Simulation summary

Task: estimate the r²SCAN+U result for MnSb3(PO4)6 (space group P1, #1).
Answer: ⟨V_Bader⟩(Mn) 7.6 Å³, ⟨V_Bader⟩(Sb) 8.4 Å³, ⟨V_Bader⟩(P) 2.8 Å³ and ⟨V_Bader⟩(O) 15.7 Å³

Task: estimate the DFT-r2SCAN result for Mg16Al12F (space group Cm, #8).
Answer: ⟨V_Bader⟩(Mg) 8.4 Å³, ⟨V_Bader⟩(Al) 35.4 Å³ and ⟨V_Bader⟩(F) 13.8 Å³

Q: What does DFT-r2SCAN give for CeOsP2 (space group R-3m)?
A: The ⟨V_Bader⟩(Ce) is 18.4 Å³, the ⟨V_Bader⟩(Os) is 17.7 Å³ and the ⟨V_Bader⟩(P) is 17.0 Å³.

Task: estimate the DFT-r2SCAN result for NiCuBi2 (space group P-3m1).
Answer: ⟨V_Bader⟩(Ni) 14.1 Å³, ⟨V_Bader⟩(Cu) 14.7 Å³ and ⟨V_Bader⟩(Bi) 26.2 Å³

Q: What does DFT-r2SCAN give for CaMg5Pd6 (space group P2/m)?
A: The ⟨V_Bader⟩(Ca) is 11.9 Å³, the ⟨V_Bader⟩(Mg) is 5.8 Å³ and the ⟨V_Bader⟩(Pd) is 26.5 Å³.

Task: estimate the r²SCAN+U+rVV10 result for CrOCl (space group Pmmn, #59).
Answer: ⟨V_Bader⟩(Cr) 8.2 Å³, ⟨V_Bader⟩(O) 11.8 Å³ and ⟨V_Bader⟩(Cl) 27.4 Å³

Task: estimate the DFT-r2SCAN result for ScNi15Zn4 (space group P4/mmm, #123).
Answer: ⟨V_Bader⟩(Sc) 9.1 Å³, ⟨V_Bader⟩(Ni) 11.7 Å³ and ⟨V_Bader⟩(Zn) 10.5 Å³

Q: What does DFT-r2SCAN give for BaAl2(P2O7)2 (space group P-1, #2)?
A: The ⟨V_Bader⟩(Ba) is 24.8 Å³, the ⟨V_Bader⟩(Al) is 3.2 Å³, the ⟨V_Bader⟩(P) is 2.7 Å³ and the ⟨V_Bader⟩(O) is 15.1 Å³.

Task: estimate the DFT-r2SCAN result for RhRuS4 (space group P21/c, #14).
Answer: ⟨V_Bader⟩(Rh) 14.2 Å³, ⟨V_Bader⟩(Ru) 13.7 Å³ and ⟨V_Bader⟩(S) 15.9 Å³

Q: What does r²SCAN+rVV10 give for Sr3GeS4 (space group Pmmm)?
A: The ⟨V_Bader⟩(Sr) is 18.4 Å³, the ⟨V_Bader⟩(Ge) is 19.8 Å³ and the ⟨V_Bader⟩(S) is 32.4 Å³.

Task: estimate the DFT-r2SCAN result for Mg2NbIn4 (space group I4/mmm).
Answer: ⟨V_Bader⟩(Mg) 7.0 Å³, ⟨V_Bader⟩(Nb) 22.6 Å³ and ⟨V_Bader⟩(In) 30.5 Å³

Q: What does DFT-r2SCAN give for Ba3Si2B6O16 (space group P-1, #2)?
A: The ⟨V_Bader⟩(Ba) is 23.1 Å³, the ⟨V_Bader⟩(Si) is 2.8 Å³, the ⟨V_Bader⟩(B) is 1.3 Å³ and the ⟨V_Bader⟩(O) is 14.2 Å³.

Task: estimate the DFT-r2SCAN result for CaRhAl5 (space group P4/mmm, #123).
Answer: ⟨V_Bader⟩(Ca) 12.5 Å³, ⟨V_Bader⟩(Rh) 37.4 Å³ and ⟨V_Bader⟩(Al) 15.3 Å³

Task: estimate the DFT-r2SCAN result for AgPtF5 (space group C2/c).
Answer: ⟨V_Bader⟩(Ag) 19.0 Å³, ⟨V_Bader⟩(Pt) 12.4 Å³ and ⟨V_Bader⟩(F) 13.5 Å³

Task: estimate the DFT-r2SCAN result for Lu2Rh3Cd (space group P-3m1, #164).
Answer: ⟨V_Bader⟩(Lu) 13.3 Å³, ⟨V_Bader⟩(Rh) 20.7 Å³ and ⟨V_Bader⟩(Cd) 16.7 Å³

Task: estimate the DFT-r2SCAN result for La2IrAg (space group Pnma, #62).
Answer: ⟨V_Bader⟩(La) 24.2 Å³, ⟨V_Bader⟩(Ir) 30.0 Å³ and ⟨V_Bader⟩(Ag) 30.0 Å³